Computed values

[r2SCAN] zinc-blende Si0.5Ge0.5, pair made of boron at the germanium position and oxygen in an interstitial position, an ordered alloy, charge -1, Cs symmetry, local vibrational mode: the 4th highest of 11: share of the mode's kinetic energy (on the defect's B) = 0.80, share of the mode's kinetic energy (on a Si 2.11 Å from the defect's B) = 0.10, share of the mode's kinetic energy (on a Si 2.10 Å from the defect's B, the higher in share of 2 such) = 0.05, share of the mode's kinetic energy (on a Si 2.10 Å from the defect's B, the lower in share of 2 such) = 0.04, angle of the motion from a ⟨111⟩ direction (for the defect's B) = 26 degrees
[r2SCAN] wurtzite zinc monoxide, pair made of copper at the zinc position and lithium in an interstitial position, charge 0, Cs symmetry, local vibrational mode: the 6th highest of 7, mostly of atoms other than the defect's Li, in a phonon gap: share of the mode's kinetic energy (on an O 1.85 Å from the defect's Li, the higher in share of 2 such) = 0.30, share of the mode's kinetic energy (on an O 1.85 Å from the defect's Li, the lower in share of 2 such) = 0.23, share of the mode's kinetic energy (on a Zn 2.43 Å from the defect's Li, the higher in share of 2 such) = 0.12, share of the mode's kinetic energy (on a Zn 2.43 Å from the defect's Li, the lower in share of 2 such) = 0.09, share of the mode's kinetic energy (on the defect's Li) = 0.05, share of the mode's kinetic energy (on a nearby Zn) = 0.03